Calculated properties

Mg2InPN4 in Pmn21 was studied in HSE06+D3, where its average volume per atom equals 11.5 A^3/atom. Sc3ZrO in R3m, No. 160 was studied in r²SCAN, where its D_calc equals 4.26 g/cm^3, its ΔE vs. competing phases equals 48 meV per atom, its crystal binding energy relative to isolated atoms equals 5.36 eV/atom and its total DOS at the Fermi energy equals 0.71 per eV per atom. Cu2HgSiSe3S in Cm, No. 8 was studied in r2SCAN+rVV10, where its lattice contribution to the thermal conductivity at room temperature, maximized over direction (Boltzmann equation, r2SCAN functional) equals 1.40 W m⁻¹ K⁻¹. Within r²SCAN, HoFeO3 in Pnma, No. 62 is found to have a D_calc of 8.05 g/cm^3 and a ΔE vs. competing phases of -4 meV per atom. Experiment gives HoFeO3 (Pnma) a density of 7.956 g/cm³ (single crystal, X-ray density, X-ray diffraction). Within G0W0@r2SCAN, inverse perovskite Sc3InN is found to have a hot-electron lifetime at 2 eV (G0W0) of 2.97 fs, a G0W0 electron inelastic scattering length at 2 eV of 0.8 nm, a G0W0 electron inelastic scattering length at 5 eV of 0.3 nm, a G0W0 quasiparticle lifetime of holes 2 eV below the Fermi level of 6.1 fs and a G0W0 hole inelastic mean free path at 2 eV of 2.2 nm. Within r2SCAN+rVV10, ScTe3 in P21/m, No. 11 is found to have a D_calc of 5.94 g/cm^3, a ΔE vs. competing phases of 99 meV per atom, a crystal binding energy relative to isolated atoms of 3.73 eV/atom and a total DOS at the Fermi energy of 0.29 per eV per atom. GdBiTe in P4/nmm, No. 129 was studied in r²SCAN, where its phonon MFP at 50% of cumulative κL at room temperature from the Boltzmann transport equation with r2SCAN equals 15.3 nm, its four-phonon scattering fraction for heat-carrying modes at room temperature from the Boltzmann transport equation with r2SCAN equals 11.9 % and its fraction of bulk lattice thermal conductivity retained at a grain size of 50 nm at room temperature (r2SCAN) equals 72.1 %. La2Ni2Zn in Immm, No. 71 was studied in r2SCAN+rVV10, harmonic, where its r2SCAN rms vibrational amplitude of Zn per Cartesian direction at 298 K equals 0.104 Å.